Computed values

formula	system	theory	remark	result
amorphous In-Ga oxide (In:Ga = 1:5)	O atom (bonded to 1 In and 2 Ga at 1.81 to 2.20 Å), defect-free, quenched sample 8	LAK on r2SCAN geometries	such values missed their lab check; a learned potential made the glass	C_Q (e²qQ/h) of ¹⁷O 4.64 MHz
amorphous In-Ga-Zn oxide (In:Ga:Zn = 2:1:3)	O atom (bonded to 1 In and 3 Zn; 2.64 Å from the defect) at an O vacancy (charge +2; the missing O was bonded to 1 In, 1 Ga and 2 Zn; nearest metals Zn at 2.2 Å, Ga at 2.3 Å, Zn at 2.4 Å, In at 2.6 Å and Zn at 3.4 Å)	r2SCAN	such values missed their lab check; a learned potential made the glass	C_Q (e²qQ/h) of ¹⁷O 3.00 MHz; quadrupolar asymmetry parameter ηQ 0.19
amorphous In-Ga-Zn oxide (In:Ga:Zn = 1:4:1)	O atom (bonded to 3 Ga at 1.85 to 2.06 Å), defect-free, quenched sample 7	LAK on r2SCAN geometries	such values missed their lab check; a learned potential made the glass	C_Q (e²qQ/h) of ¹⁷O 4.76 MHz
amorphous In-Zn oxide (In:Zn = 1:2)	O atom (bonded to 1 In and 3 Zn at 1.91 to 2.35 Å), defect-free, quenched sample 4	LAK on r2SCAN geometries	such values missed their lab check; a learned potential made the glass	C_Q (e²qQ/h) of ¹⁷O 4.60 MHz
a-Ga-Zn-O (cation ratio Ga:Zn = 5:1)	O atom (bonded to 3 Ga and 1 Zn; 3.90 Å from the defect) at interstitial H (charge +1; as a hydroxyl; nearest metals Ga at 2.4 Å, Ga at 2.5 Å, Ga at 2.7 Å, Ga at 3.1 Å and Ga at 3.4 Å)	HSE06 on r2SCAN geometries	such values missed their lab check; a learned potential made the glass; includes a lasting rearrangement of the glass	C_Q (e²qQ/h) of ¹⁷O 3.78 MHz
a-In-Zn-O (cation ratio In:Zn = 1:5)	O atom (bonded to 1 In and 3 Zn; 3.22 Å from the defect) at an O vacancy (charge 0; the missing O was bonded to 1 In and 3 Zn; nearest metals Zn at 1.7 Å, Zn at 1.7 Å, Zn at 1.7 Å, In at 2.5 Å and In at 3.4 Å)	LAK on r2SCAN geometries	such values missed their lab check; a learned potential made the glass	C_Q (e²qQ/h) of ¹⁷O 3.91 MHz
a-Ga-Zn-O (cation ratio Ga:Zn = 2:1)	O atom (bonded to 2 Ga and 1 Zn at 1.86 to 2.09 Å), quenched sample no. 8, free of defects	LAK on r2SCAN geometries	such values missed their lab check; a learned potential made the glass	C_Q (e²qQ/h) of ¹⁷O 5.19 MHz
a-In–Ga–Zn–O with cation ratio In:Ga:Zn = 2:3:1	O atom (bonded to 2 Ga and 1 Zn; 2.81 Å from the defect) at interstitial H (charge -1; as a hydroxyl; nearest metals Zn at 2.3 Å, Zn at 2.4 Å, In at 2.6 Å, Ga at 2.6 Å and Ga at 2.7 Å)	HSE06 on r2SCAN geometries	such values missed their lab check; a learned potential made the glass; metals trap two of the electrons, and in HSE06 such forms are almost never as stable as charge +1; includes a lasting rearrangement of the glass	C_Q (e²qQ/h) of ¹⁷O 4.63 MHz
a-In-Zn-O (cation ratio In:Zn = 5:1)	O atom (bonded to 4 In at 2.08 to 2.21 Å), quenched sample no. 7, free of defects	LAK on r2SCAN geometries	such values missed their lab check; a learned potential made the glass	C_Q (e²qQ/h) of ¹⁷O -1.42 MHz
a-In-Zn-O (cation ratio In:Zn = 2:1)	O atom (bonded to 4 In; 3.27 Å from the defect) at an O vacancy with one H 4.4 Å away (charge -1; as H on metal; the missing O was bonded to 2 In and 2 Zn; the metals nearest to the vacant site are In at 1.8 Å, In at 2.0 Å, Zn at 2.2 Å, Zn at 3.2 Å and In at 3.5 Å)	HSE06 on r2SCAN geometries	such values missed their lab check; a learned potential made the glass; the structure isn't a minimum in HSE06; it may ionize in a larger cell; metals trap two of the electrons, and in HSE06 such forms are almost never as stable as charge +1	C_Q (e²qQ/h) of ¹⁷O 1.61 MHz
a-Ga-Zn-O (cation ratio Ga:Zn = 1:1)	O atom (bonded to 2 Ga and 1 Zn; 3.96 Å from the defect) at interstitial H (charge +1; as a hydroxyl; nearest metals Ga at 2.4 Å, Zn at 2.6 Å, Ga at 2.7 Å, Zn at 2.9 Å and Ga at 3.1 Å)	LAK on r2SCAN geometries	such values missed their lab check; a learned potential made the glass	C_Q (e²qQ/h) of ¹⁷O 4.34 MHz
a-In–Ga–Zn–O with cation ratio In:Ga:Zn = 3:1:2	O atom (bonded to 3 In and 1 Zn; 3.16 Å from the defect) at an O vacancy with one H 3.6 Å away (charge -1; as H on metal; the missing O was bonded to 3 In and 1 Ga; the metals nearest to the vacant site are Zn at 1.5 Å, Ga at 1.6 Å, In at 2.5 Å, Zn at 2.8 Å and Zn at 3.5 Å)	LAK on r2SCAN geometries	such values missed their lab check; a learned potential made the glass; it may ionize in a larger cell; metals trap two of the electrons, and in HSE06 such forms are almost never as stable as charge +1	C_Q (e²qQ/h) of ¹⁷O -1.96 MHz
a-In–Ga–Zn–O with cation ratio In:Ga:Zn = 3:2:1	O atom (neighbours Ga at 1.88 Å (which has 4 O), Ga at 1.95 Å (3 O), Zn at 2.01 Å (5 O), In at 2.32 Å (5 O); 2.52 Å from the defect) at an O vacancy (charge 0; the missing O was bonded to 2 In, 1 Ga and 1 Zn; nearest metals Zn at 1.5 Å, Ga at 1.7 Å, In at 2.2 Å, In at 2.7 Å and In at 3.2 Å)	LAK on r2SCAN geometries	such values missed their lab check; a learned potential made the glass	C_Q (e²qQ/h) of ¹⁷O -3.49 MHz; quadrupolar asymmetry parameter ηQ 0.77
amorphous In-Ga oxide (In:Ga = 1:2)	O atom (bonded to 2 In and 1 Ga; to 3 In and 1 Ga without the defect; 2.55 Å from the defect) at an O vacancy (charge +2; the missing O was bonded to 3 In and 1 Ga; nearest metals In at 2.3 Å, In at 2.3 Å, Ga at 2.5 Å, In at 2.9 Å and Ga at 3.6 Å)	HSE06 on r2SCAN geometries	such values missed their lab check; a learned potential made the glass; includes a lasting rearrangement of the glass	C_Q (e²qQ/h) of ¹⁷O 6.10 MHz
a-In-Ga-O (cation ratio In:Ga = 1:1)	O atom (bonded to 2 In and 1 Ga; 3.82 Å from the defect) at interstitial H (charge +1; as a hydroxyl; nearest metals Ga at 2.4 Å, In at 2.6 Å, In at 2.6 Å, In at 2.7 Å and In at 2.9 Å)	LAK on r2SCAN geometries	such values missed their lab check; a learned potential made the glass	C_Q (e²qQ/h) of ¹⁷O 3.47 MHz
a-In2O3	O atom (bonded to 4 In; 3.66 Å from the defect) at two interstitial H from a split H2 (charge 0; as one H on metal and a hydroxyl; the metals nearest to either H are In at 1.7 Å, In at 2.7 Å, In at 2.8 Å, In at 2.9 Å and In at 3.2 Å)	HSE06 on r2SCAN geometries	such values missed their lab check; a learned potential made the glass; includes a lasting rearrangement of the glass	C_Q (e²qQ/h) of ¹⁷O 2.44 MHz